formula  symmetry  case  method  remark  result
SiC (carborundum)  F-43m  P on C's site at the Si core of the 90° Shockley partial, Burgers vector 1/6⟨112⟩, line along ⟨110⟩, glide plane (111), core structure: glide set, with the double-period reconstruction, one defect per 12.3 Å of line  r²SCAN  this method missed its lab check in Si  binding energy to the dislocation (positive if they attract, Fermi level 0.52 eV above the valence band) 1.60 eV; binding energy to the dislocation (positive if they attract, Fermi level 1.72 eV above the valence band) 1.60 eV
α-cristobalite SiO2(101) slab with single (Q3) silanols at a coverage of 4.9 nm⁻²  -  N atom (in C4H12NO3Si; bonded to 2 C and Si; accepting an H bond from O) of the adsorbed product of the step O-SiH2(NEt2)* + O3 → O-SiH(NEt2)(OOOH)* (earlier: SiH2(NEt2)2 binds at O-H and loses NEt2 as HNEt2), coverage 0.61 × 10¹⁴ cm⁻²  r2SCAN+rVV10  the product may have lower forms  bond length N-C 1.48 Å; bond length N-Si 1.72 Å; hydrogen-bond length from H to its acceptor (accepted from O) 1.77 Å; height above the adsorbate-free surface's top heavy atom 1.8 Å
tetragonal germanium(IV) oxide  -  nitrogen–fluorine complex (N_O–F_O), C2v-symmetric defect, net charge 0  RPBE at r2SCAN's lattice  -  mean distance from N to 3 Ge neighbours (for the defect's N) 1.818 Å; bond length F-Ge (the shortest at the defect) 1.981 Å
h-BN  P63/mmc  B on N's site next to Mg on B's site, at the measured lattice, charge +2, spin 1/2, about Cs symmetry, nucleus: N with 3 B at 1.45 to 1.49 Å, 3.11 Å from the atom with the most spin, mean of 2 alike  HSE  -  net p spin on the atom (in its PAW sphere) 0.016 electrons
ordered GeSe0.25S0.75  P-1  fluorine interstitial defect (F_i), ordered alloy  HSE  -  distance from the F atom to its nearest neighbour, Ge (charge +1) 1.74 Å; distance from the F atom to its nearest neighbour, Ge (charge -1) 2.06 Å
amorphous multicomponent oxide with In, Ga and Zn cations in a mole ratio of 2:1:3  -  O atom (bonded to 2 In and 2 Zn; 3.63 Å from the defect) at interstitial H (charge +1; as a hydroxyl; nearest metals Zn at 2.5 Å, Zn at 2.5 Å, Zn at 2.6 Å, In at 2.7 Å and In at 3.2 Å)  r²SCAN  such values missed their lab check; a learned potential made the glass; includes a lasting rearrangement of the glass  quadrupole coupling C_Q of ¹⁷O -3.15 MHz; field-gradient asymmetry η 0.88
Si (elemental silicon)  Fd-3m  ordered alloy with N on 1 of 16 Si sites, cell formula Si15N, SG R3m, charge 0, shear plane (111), shear direction [11-2], other σij = 0  r²SCAN  not checked against measurements; the structure may change to another form before the highest stress; the cell distorts with no load, and only one orientation of that was followed; earlier instabilities weren't tested; the guest probably rearranges at a first, lower peak  ideal shear strength (a later, higher peak of the true stress) 5.86 GPa
ZrO2:(Y,W) in the polar Pca2₁ phase, on 12.5% and 6.25% of cation sites respectively  -  stress-free, single Zr26Y4W2O64 special quasirandom structure, lowest-barrier path found without constraints for polarization reversal in 32 formula units  r2SCAN+rVV10  not checked against measurements; the path passes a structure below both polar states  switching barrier 12.7 meV per formula unit